First-principles data

Crystal; Space group; Case; Functional; Remark; Result
β-Ga2O3; C2/m; Nb atom occupying a Ga lattice site (NbGa), on the octahedral Ga site, q = +1, 1 unpaired e⁻; r2SCAN; -; "on-site spring constant k_min of niobium in the most compliant direction 20.8 eV/Å²; middle eigenvalue of the on-site force-constant matrix of Nb 25.8 eV/Å²; maximum principal value of the onsite force-constant tensor Φ_ii of the niobium atom 33.2 eV/Å²"
pre-reaction complex of the gas-phase protolysis Zr(NH2)2F2 + NH3 → Zr(NH2)3F + HF; -; spin-zero state; PBE0-D3(BJ)//ωB97X-D3(BJ); not checked against measurements; H − H(separated reactants) at 298 K -68.6 kJ/mol
carbon-containing Σ = 3 (112)[1-10] symmetrical tilt boundary in face-centred cubic Ir; -; interstitial site, solute coverage 1.38 atoms/nm²; PBEsol+SOC + Landauer transport; "the same calculation in r2SCAN missed its lab check on pure metals' clean boundaries; may not be converged"; "segregation-induced change in GB specific resistance -0.020 fΩ m²; area-specific resistance 0.582 fΩ m²; average probability of electron reflection 52.5 %; Landauer–Büttiker conductance per unit area 0.9026 ×10¹⁵ S/m²"
the gas-phase protolysis TaH2F3 + H2 → TaH3F2 + HF; -; -; ωB97M-V//ωB97X-D3(BJ); -; "Eckart κ(T) for the highest transition state at T = 100 °C 1; Eckart κ(T) for the highest transition state at T = 200 °C 1; Eckart κ(T) for the highest transition state at T = 300 °C 1; Eckart κ(T) for the highest transition state at T = 400 °C 1"
regular C-C bond with added H and OH near the interface of SiO2 on the polar faces of 4H-SiC (model 4); -; interface 1 (SiO2 on the silicon face, (0001), of 4H-SiC), 1.1 Å into the 4H-SiC; r2SCAN; "one site in one model; shallow levels aren't counted; a lower structure may be missing; the passivant doesn't stay bonded at the defect; the defect moves or rebonds away from this site; a nearby site is lower; a lower state of another sort isn't counted; its depth differs with its charge"; "stable charge state in the p-type limit (E_F at the top of the 4H-SiC valence band) 2 e; stable charge state for E_F at the 4H-SiC conduction band minimum -2 e"
the reaction Ni(C2H5)Cl* → NiCl* + C2H5* on Al-terminated NiAl(100); -; -; RPBE//rev-vdW-DF2; this method puts whole depositions too far uphill; ΔE of reaction with adsorbates at infinite separation -0.31 eV
heavily Mg-doped GaAlAs2 (P-4m2) with 6.25% substitution on the Al sublattice (6.8×10²⁰ cm⁻³); -; ordered alloy, neutral dopants in a periodic supercell, undoped r2SCAN lattice parameters, without SOC; TASK on r²SCAN geometries; the same calculation in HSE06 missed its lab check; "theoretical band-gap change ΔE_g for jellium hole doping of the pure host to the same carrier concentration 0.015 eV; hole optical effective mass (undoped host, same hole concentration, jellium background) 0.481 m₀; unscreened Drude plasma frequency of the pure host with equivalent jellium-compensated hole doping 1.40 eV"
SiC; F-43m; interstitial He at the Si core of the 90° Shockley partial, Burgers vector 1/6⟨112⟩, line along ⟨110⟩, glide plane (111), core structure: glide set, with the double-period reconstruction, one defect per 12.3 Å of line; r2SCAN; this method missed its lab check in Si; defect–dislocation binding energy for q = 0, positive for attraction 1.15 eV
amorphous SiO2 with 4.1 OH per nm²; -; "reaction O-H* + O-In(OH)2* → (O)2In(OH)* + H2O (condensation; following O-H* + InMe3 → O-InMe2* + CH4 and then O-InMe2* + H2O → O-InMe(OH)* + CH4 and then O-InMe(OH)* + H2O → O-In(OH)2* + CH4; the grafted In is bonded to one O and one OH of the surface), 1.45 nm² cell"; transition-state theory on HSE06-D3(BJ)//r²SCAN+rVV10; "not checked against measurements; one patch of a glass that a learned potential made; the products lie above the transition state"; "base-10 logarithm of the rate constant in s⁻¹ for crossing the activation barrier at 100 °C 11.7; base-10 logarithm of the rate constant in s⁻¹ for crossing the activation barrier at 200 °C 11.9; base-10 logarithm of the rate constant in s⁻¹ for crossing the activation barrier at 300 °C 12.0; base-10 logarithm of the rate constant in s⁻¹ for crossing the activation barrier at 400 °C 12.2"
Mn-doped β-Ga2O3 (C2/m, 8.33% of Ga sites substituted, 3.2×10²¹ cm⁻³); -; dopants: neutral and periodic, site neighbors: 6 O, lattice: undoped r2SCAN, site symmetry: m, SOC: off; TASK on r²SCAN geometries; "not checked against measurements; another form is close in energy, and other methods may prefer it"; "theoretical mean energy of the second-lowest spin-majority Mn d level within the gap, measured from the valence-band maximum 2.45 eV; theoretical bottom of the second-lowest majority-spin Mn d level in the gap (above the valence band edge) 2.26 eV; theoretical top of the second-lowest majority-spin Mn d level in the gap (above the valence band edge) 2.54 eV; occupation of the second-lowest majority-spin Mn d level in the band gap 0.0 %; share on Mn of the second-lowest majority-spin Mn d level in the gap 61 %"
non-crystalline In–Ga–Zn oxide with [In]:[Ga]:[Zn] = 1:3:2; -; "O atom (bonded to 1 In, 1 Ga and 2 Zn; 3.62 Å from the defect) at interstitial H (charge -1; as H on metal; nearest metals Ga at 1.6 Å, Zn at 1.8 Å, Ga at 3.1 Å, In at 3.2 Å and Ga at 3.3 Å)"; r2SCAN; "such values missed their lab check; a learned potential made the glass; usually not the lowest form at this charge"; "¹⁷O QCC (C_Q) 2.49 MHz; quadrupolar asymmetry 0.50"
wurtzite GaN; -; Be–B defect pair (BeGa–BGa), charge 0, Cs symmetry, local vibrational mode: the 3rd highest of 11; PBEsol at r²SCAN's lattice; may lie within the host's longitudinal optical band; vibrational frequency in the harmonic approximation 755 cm^-1